First-principles data

formula  symmetry  case  functional  remark  result  experiment
monoclinic Na6Mn5Se8  C2, No. 5  -  DFT (r2SCAN)  -  calculated VBM–CBM gap 2.04 eV  -
PtGe2O6  P42/mnm  -  r2SCAN+rVV10  -  density 8.23 g cm⁻³; energy above the convex hull of competing phases 3 meV atom⁻¹; atomization energy per atom 4.97 eV atom⁻¹  -
monoclinic CaSc2F8  C2/m, No. 12  -  DFT (r2SCAN)  -  net magnetization 0.00 μB per atom  -
monoclinic NaMo2O4  P2/m, No. 10  -  r2SCAN+U  -  net magnetization 0.00 μB per atom  -
tetragonal MnPdAs  P4/nmm, No. 129  -  DFT-PBE  -  net magnetization 1.32 μB per atom  -
orthorhombic CaCo4O5  Pna2_1, No. 33  -  r2SCAN+U  -  E_form -1.60 eV atom⁻¹  -
hexagonal lithium sodium carbonate (NaLiCO3)  P-6, No. 174  -  DFT (r2SCAN)  -  E_form -1.94 eV atom⁻¹  -
B13C2  R-3m  -  DFT (r2SCAN)  -  net magnetization 0.00 μB per atom  -
rhombohedral La2GeI2  R-3m, No. 166  -  r2SCAN+D4  -  exfoliation energy per unit area 9.2 meV/Å^2; isolated-layer ionization energy IE (work function if metallic) 5.07 eV; areal magnetization of an isolated monolayer 0 μB per nm²; calculated offset of the lowest direct gap above the band gap Eg in a free-standing single layer 0.00 eV; calculated ΔEg (free-standing 1L − bulk) 0.02 eV  -
monoclinic BiOsSe  P2_1/c, No. 14  -  r2SCAN+rVV10  -  E_form -0.04 eV atom⁻¹  -
cubic BaCu6O8  Fm-3m, No. 225  -  DFT (r2SCAN)  the magnetic order is undecided  largest atom-resolved magnetic moment 0.37 μB; Js 0.00 T; abs(P(EF)) 62 %; ferromagnetic stabilization energy relative to the lowest competing magnetic order -5 meV per magnetic atom  -
Li7V2O4F7  C2  -  r2SCAN+U  the magnetic order is undecided  net magnetization 0.10 μB per atom  -
monoclinic Tl2HSBr  P2_1/m, No. 11  -  r2SCAN+rVV10  -  net magnetization 0.00 μB per atom  -
MgCuSn  Pnma  -  DFT (r2SCAN)  -  E_form -0.09 eV atom⁻¹  -
trigonal Gd3CNF2  P-3m1, No. 164  -  r2SCAN+rVV10  -  E_form -2.34 eV atom⁻¹  -
tetragonal MgHf2Rh5B2  P4/mbm, No. 127  -  DFT-PBE  -  atomic volume 13.8 Å^3/atom  -
tetragonal ytterbium orthovanadate (YbVO4)  I4_1/amd, No. 141  -  DFT (r2SCAN)  -  density 6.18 g cm⁻³  -
rhombohedral Mg9Bi8  R3m, No. 160  -  r2SCAN+rVV10  -  E_form -0.22 eV atom⁻¹  -
ilmenite-type sodium niobate  R-3, No. 148  -  r2SCAN+rVV10  -  calculated VBM–CBM gap 4.57 eV  NaNbO3 (perovskite, Pbcm): band gap 3.3 eV
monoclinic Sr2ScSbO6  P2_1/c, No. 14  -  an optimally tuned hybrid (PBE-based, with a spin-orbit correction)  -  offset of the lowest direct gap above the band gap, calculated with the optimally tuned hybrid 0.00 eV  -
tetragonal RbSn2Cl5  I4/mcm, No. 140  -  hybrid DFT (HSE06)  -  calculated VBM–CBM gap 3.78 eV  -
rhombohedral potassium oxide (K2O)  R-3m, No. 166  -  vdW-DF3-opt2  -  calculated offset of the lowest direct gap above the band gap Eg in a free-standing single layer 0.22 eV; isolated-layer ionization energy IE (work function if metallic) 2.12 eV; vacuum level offset ΔE_vac between the two sides of an isolated layer 0.00 eV; calculated ΔEg (free-standing 1L − bulk) -0.56 eV; areal magnetization of an isolated monolayer 0 μB per nm²  -
tetragonal NbSiO4  I4_1/amd, No. 141  -  r2SCAN+rVV10  -  net magnetization 0.00 μB per atom  -
tetragonal strontium sulfate (SrSO4)  I4_1/amd, No. 141  -  DFT-PBE  -  density 3.48 g cm⁻³; energy above the convex hull of competing phases 40 meV atom⁻¹; atomization energy per atom 5.04 eV atom⁻¹  SrSO4 (celestine, Pnma): density 3.96 g/cm³
monoclinic CsSmGeS4  P2_1, No. 4  -  DFT-PBE  -  E_form -1.30 eV atom⁻¹  -
tetragonal CaCrAs  P4/nmm, No. 129  -  DFT (r2SCAN)  -  density 4.42 g cm⁻³; energy above the convex hull of competing phases 33 meV atom⁻¹; atomization energy per atom 3.65 eV atom⁻¹; DOS at the Fermi level 0.08 per eV per atom  -
Sc3Au4Al2  Amm2  -  DFT (r2SCAN)  -  modulus of rigidity (G) 43 GPa; Young's modulus of elasticity 114 GPa  -
monoclinic IrSbP  P2_1/c, No. 14  -  hybrid DFT (HSE06)  -  calculated minimum vertical gap between the valence and conduction bands 1.48 eV  -
cubic Ir3Ge7  Im-3m, No. 229  NM calculation  DFT (r2SCAN)  -  density 10.93 g cm⁻³; atomization energy per atom 5.08 eV atom⁻¹; DOS at the Fermi level 0.066 per eV per atom  -
tetragonal ScCu2  I4/mmm, No. 139  -  DFT (r2SCAN)  -  bulk elastic modulus 112 GPa  -
rhombohedral K4ZnP2  R-3m, No. 166  -  DFT (r2SCAN)  -  density 1.97 g cm⁻³; atomization energy per atom 2.19 eV atom⁻¹  -
orthorhombic BaHgSiTe4  I222, No. 23  -  DFT (r2SCAN)  -  net magnetization 0.00 μB per atom  -